First-principles data

- bare Ta(110), N atom (bonded to 5 Ta of the surface) of reacted NF3 (split into N (on Ta) and 3 × F (on Ta)), coverage 0.81 per nm²: r²SCAN ΔSCF on r²SCAN+rVV10 geometries (remark: its lab check passed, but had no case like this; other products may be lower) core-level N 1s binding energy (from the Fermi level, calibrated to one measured line) 397.30 eV